Simulation summary

According to HSE06 on r2SCAN geometries, an O atom (bonded to 2 In and 2 Ga at 1.89 to 2.21 Å) in amorphous indium-gallium oxide (1:1 In:Ga) (melt-quench model no. 3, without defects) (remark: such values missed their lab check; a learned potential made the glass; the sign means little, as η is near 1) has a quadrupole coupling C_Q of ¹⁷O of 0.92 MHz.

According to r2SCAN ΔSCF on r2SCAN+rVV10 geometries, a B atom (in BCl2; bonded to 2 Cl, and to C of the surface) of reacted BCl3 (split into CH3BCl2 (with CH3 from the slab, with no bond to the surface) and Cl (on Si)) on α-cristobalite SiO2(101) with 2.4 OSiMe3 and 2.4 OH per nm² (coverage 0.61 per nm²) (remark: not checked against measurements; one of several forms of this termination; other products may be lower) has an initial-state part of the B 1s shift (relative to B bonded to 3 Cl in gaseous BCl3) of -2.11 eV.